{"compound": "Ti₂CN", "space_group": "R-3m", "system": "(0001) in-plane biaxial strain of +1%", "method": "GFN1-xTB (tight binding)", "strain energy [meV/atom]": 2.909, "⟨σ_∥⟩ (tension positive) [GPa]": 4.400}
{"compound": "GeSe", "space_group": "P63mc", "system": "at 2 GPa", "method": "PBE", "enthalpy referenced to the rock salt (B1) polymorph [meV/atom]": 164.0}
{"compound": "Ge₂O₃", "space_group": "Cmcm", "method": "LDA", "hole effective mass m_h* harmonically averaged over directions [m_e]": 1.536, "shear modulus (VRH average) [GPa]": 61.18, "E_Hill [GPa]": 149.1, "polycrystalline Poisson's ratio ν (Hill average)": 0.219}
{"compound": "Al₁₀WNb", "space_group": "P312", "method": "r2SCAN", "remark": "doubtful: it includes the strain energy of another functional's geometry", "ΔE_f [eV/atom]": -0.22}